When gaseous WHF⁺ (quartet, cation of: fluorohydridotungsten) is calculated with ωB97X-D3(BJ), the net Hirshfeld charge on the W atom is 1.09 e, the net Hirshfeld charge on the H atom is -0.03 e, the net Hirshfeld charge on the F atom is -0.07 e, the W Hirshfeld spin population is 2.93, the H Hirshfeld spin population is 0.01 and the F Hirshfeld spin population is 0.05.

We ran r²SCAN on L12 ScIr3 (Pm-3m) (r2SCAN structure) and found that its ρ₀ × λ, isotropic constant electron mean free path is 6.28 ×10⁻¹⁶ Ω m².

When Mg at a substitutional site in diamond-cubic germanium (Fd-3m) (most favourable atomic arrangement for each defect charge) is calculated with HSE, the elastic dipole P at charge -2, Fermi level at the valence band maximum, with Pij = P δij (positive for expansion of the host) is 5.7 eV.

When Ga_Hf near the a-HfO2/a-InGaZn4O7 interface (interface 1, depth 6.1 Å into a-HfO2, 7 oxygen neighbors) is calculated with r²SCAN (remark: one site in one model; a metastable level in HSE06; includes a wider rearrangement of the stack; the same calculation in HSE06 missed its lab check), the thermodynamic transition level ε(+1/0) relative to the valence band maximum of amorphous InGaZn4O7 is 0.99 eV.

We ran ωB97X-D3(BJ) on gaseous SnMe2(tBu) (name: (tert-butyl)dimethyltin) and found that its net Hirshfeld charge on the Sn atom is 0.34 e, its net Hirshfeld charge of each methyl (CH3) ligand is -0.13 e, its Hirshfeld charge q(tBu) is -0.08 e, its Sn Hirshfeld spin population is 0.71, its Hirshfeld ρs per Me ligand is 0.08 and its Hirshfeld spin population on the tert-butyl ligand is 0.13.

We ran PBEsol + dilute-defect thermodynamics on Pt vacancy in PtAl (P213) (remark: the same calculation in r2SCAN missed its lab check on diffusion in compounds) and found that its E_f^eff (300 °C, stoichiometric) is 1.56 eV, its effective formation energy at 300 °C with 0.2 at.% excess Al is 0.41 eV and its effective formation energy at 300 °C with 0.2 at.% excess Pt is 2.33 eV.

We ran CCSD(T)//ωB97X-D3(BJ) on the formation of the Mo(CO)⁺/Br⁻ ion pair in electron collisions with free MoBr(CO) molecules (remark: not checked against measurements) and found that its thermochemical threshold at 0 K is 7.26 eV.

We ran GGA-PBEsol on tetragonal (P42/nmc) ZrO2 with Nd on 18.8% of the cation sites and compensating vacancies on 4.69% of the O sites (stress-free, one quasi-random Zr26Nd6O61 cell) (remark: not checked against measurements; the tetragonal cell is distorted, and is tetragonal only on average; nearer to cubic than to tetragonal) and found that its mean high-frequency relative permittivity is 5.36.

When a Zn atom (bonded to 5 O; 2.00 Å from the defect) at an O vacancy holding one H (charge -1; as H on metal; the missing O was bonded to 2 In and 2 Zn; nearest metals In at 1.7 Å, Zn at 1.9 Å, Zn at 2.0 Å, Zn at 2.6 Å and Zn at 3.3 Å) in amorphous In-Ga-Zn oxide (In:Ga:Zn = 1:1:2) is calculated with HSE06 on r2SCAN geometries (remark: such values missed their lab check; a learned potential made the glass; it may ionize in a larger cell; metals trap two of the electrons, and in HSE06 such forms are almost never as stable as charge +1; includes a lasting rearrangement of the glass), the ⁶⁷Zn quadrupolar coupling constant C_Q is -15.2 MHz.

We ran HSE on Ru on the Mo site in 2H-molybdenum(IV) selenide and found that its most positive thermodynamically stable charge state is 1 e and its lowest stable net charge is -1 e.

We ran rev-vdW-DF2//r2SCAN+rVV10 on the reaction Hf(NEtMe)4 → C12H31HfN4* + H* (by C-H scission; Hf(NEtMe)4 = tetrakis(ethylmethylamido)hafnium) at a full inhibitor layer of ethanol (bound by EtOH → C2H5O* + ½ H2; 4.7 per nm²) on bare Cu(111) (1.48 nm² cell) (remark: not checked against measurements; an unconfirmed saddle; the inhibitors move aside, over an unknown barrier) and found that its apparent barrier (transition state vs. separated reactants) is 1.15 eV, its activation energy Ea referenced to the adsorbed state is 1.78 eV and its change in transition-state energy on inhibition, inhibited minus uninhibited, most favourable site on each surface is 1.90 eV.

We ran LAK on r2SCAN geometries on an O atom (of a hydroxyl; neighbours Ga at 1.93 Å (which has 4 O), In at 2.25 Å (5 O), Zn at 2.27 Å (4 O); H at 1.018 Å; 1.02 Å from the defect) at interstitial H (charge -1; as a hydroxyl; nearest metals Zn at 2.4 Å, Ga at 2.5 Å, In at 2.6 Å, In at 2.7 Å and Zn at 3.0 Å) in InGaZnO4 quenched into the amorphous state at 3 K ps⁻¹ (remark: such values missed their lab check; a learned potential made the glass; it may ionize in a larger cell; metals trap two of the electrons, and in HSE06 such forms are almost never as stable as charge +1; includes a lasting rearrangement of the glass) and found that its nuclear quadrupole coupling constant C_Q of ¹⁷O is -4.60 MHz and its ηQ is 0.39.